First-principles data

Calculations on Si grain boundary diffusion along the Σ9 (221)[1-10] symmetric tilt boundary in fcc Rh with RPBE (remark: the same calculation in r2SCAN missed its lab check) yield a Si–V pair migration energy along [1-10] (Rh sites) of 0.62 eV, a Si–V pair migration energy along [11-4] (Rh sites) of 1.30 eV, a Si interstitial(cy) migration barrier along [1-10] of 0.75 eV and a Si interstitial(cy) migration barrier along [11-4] of 2.53 eV.